DFT results

| Formula | Space group | Case | Functional | Remark | Result |
|---|---|---|---|---|---|
| AgCsBr2I | I4/mmm, #139 | - | DFT-PBEsol | - | calculated band gap 0.00 eV |
| intermetallic TiZn2Al5 | C2/m, #12 | +1% biaxial strain in the (010) plane | DFT-HSE06 | - | density of states within about 0.2 eV of the Fermi level 0.247 states/eV per atom; energy relative to the unstrained cell 1.762 meV/atom; mean in-plane stress, positive in tension 1.742 GPa |
| osmium aluminum boride (OsAl2B2) | P4/mbm, #127 | - | SevenNet-0 (machine-learned potential) | without LO-TO splitting | highest zone-center phonon frequency 798 cm-1 |
| intermetallic TiMn4In | F-43m, #216 | - | PET-OMat-S (machine-learned potential) | without LO-TO splitting | highest zone-center phonon frequency 313 cm-1 |
| intermetallic Rh2Cu3Pt3 | C222, #21 | - | DFT-PBEsol | - | bulk modulus 242 GPa |
| ordered GeS0.25Se0.25Te0.5 | C2/m, #12 | - | DFT-r2SCAN | - | density 5.773 g/cm³; mean distance to the nearest neighbour 2.813 Å; lattice constant a 13.40 Å; lattice constant b 4.066 Å; lattice constant c 7.043 Å; β of the conventional cell 100.1 ° |
| MgTaRuCu | F-43m | - | DFT-PBEsol | - | volume 14.8 Å³/atom |
| Ga7AlTe2Se6 | P3m1 | -2% uniaxial strain along [1-100] | rev-vdW-DF2 | - | hole mass (harmonic mean over directions) 0.271 m_e; energy relative to the unstrained cell 2.829 meV/atom; uniaxial stress, positive in tension -1.589 GPa |
| mercury rhodium silicide (HgRhSi2) | P4/nmm, #129 | - | DFT-PBEsol | - | formation energy -0.22 eV/atom |
| iron nickel telluride (FeNi2Te4) | C2/m, #12 | - | AM05 | - | net magnetic moment 0.08 μB/atom |
| Mg2Sc2Hf | I4/mmm | - | revTPSS | - | density of states within about 0.2 eV of the Fermi level 0.844 states/eV per atom |
| VHf2Si2Ge | Cmmm, #65 | - | DFT (LDA) | - | density of states within about 0.2 eV of the Fermi level 0.744 states/eV per atom |
| CuClI | P1, #1 | P1 order with 50% unlike pairs | TM | doubtful: it includes the strain energy of another functional's geometry | formation energy -0.41 eV/atom |
| intermetallic Ca2PdGa3 | Fmmm, #69 | - | PET-OMat-S (machine-learned potential) | without LO-TO splitting | highest zone-center phonon frequency 223 cm-1 |
| Fe2AuPdNi4 | P4/mmm | - | DFT-PBEsol | - | lowest optical phonon at the zone centre (negative if imaginary) 111.2 cm⁻¹ |
| ordered In0.75Ga0.25Te | Pmmm, #47 | - | PET-OMAD-S (machine-learned potential) | - | shear modulus (Hill average) 18.15 GPa; Young's modulus (Hill average) 48.21 GPa; Poisson's ratio (Hill average) 0.328; longitudinal speed of sound in a polycrystal 3.216 km/s; transverse speed of sound in a polycrystal 1.626 km/s; elastic Debye temperature 178.8 K |